Simulation summary

We ran MEAM (force field) on the Co5 Mn6 Ni1 (001) surface (space group No. 71) (12.0 Å film) and found that its surface formation energy is 1.36 J/m2.
When the (110) surface of ZrNb2Mo (space group P4/mmm) (4.6 Å film) is calculated with MACE-MPA-0 (machine-learned potential), the surface formation energy is 1.90 J/m2.
We ran mBEEF on the Pb5 S1 Se3 Te1 (010) surface (space group No. 8) (8.7 Å film) (remark: doubtful: it includes the strain energy of another functional's geometry) and found that its surface formation energy is 0.20 J/m2.
When the gallium(I) tetrachloroaluminate (001) surface (space group No. 14) (14.1 Å film) is calculated with GGA-PBEsol, the surface formation energy is 0.03 J/m2.
We ran GGA-PBEsol on the Al3 Co1 Ru2 (100) surface (space group No. 129) (8.3 Å film) and found that its surface formation energy is 2.54 J/m2.
When the Bi1 Cl6 Cu1 Tl1 (100) surface (space group No. 5) (13.8 Å film) is calculated with HSE, the surface formation energy is 0.13 J/m2.
When the Cd1 Cl6 Cs1 Sc1 (11-20) surface (space group No. 149) (6.7 Å film) is calculated with GGA-PBEsol, the surface formation energy is 0.15 J/m2.
When the In2 Mg1 Pd1 Pt2 Zr3 (010) surface (space group No. 38) (19.6 Å film) is calculated with r2SCAN+SOC (remark: doubtful: it includes the strain energy of another functional's geometry), the surface formation energy is 1.76 J/m2.
When the In6 La1 (100) surface (space group No. 125) (9.8 Å film) is calculated with MS-PBEl (remark: doubtful: it includes the strain energy of another functional's geometry), the surface formation energy is 0.71 J/m2.
When the Cu1 Hf4 Zn1 (101) surface (space group No. 124) (7.9 Å film) is calculated with GGA-PBEsol, the surface formation energy is 1.92 J/m2.
We ran r2SCAN+rVV10+SOC on the As2 Ga1 K2 Li1 (110) surface (space group No. 64) (4.8 Å film) and found that its surface formation energy is 0.53 J/m2.
We ran GGA-PBEsol on the (101) surface of La3Ti2N6 (space group I4/mmm) (7.7 Å film) and found that its surface formation energy is 1.24 J/m2.
We ran PET-OMAD-S+D3(BJ) (machine-learned potential) on the Bi1 K1 S1 Se1 (11-20) surface (space group No. 160) (4.2 Å film) and found that its surface formation energy is 0.49 J/m2.
When the In1 P1 Sr1 (110) surface (space group No. 129) (9.1 Å film) is calculated with PET-OMat-S (machine-learned potential), the surface formation energy is 0.33 J/m2.
We ran SG4 on the Rh3 Ru1 (10-10) surface (space group No. 194) (9.3 Å film) and found that its surface formation energy is 2.75 J/m2.
When the (100) surface of FePt4Ni3 (space group I4/mmm) (5.7 Å film) is calculated with PET-OMat-S (machine-learned potential), the surface formation energy is 2.15 J/m2.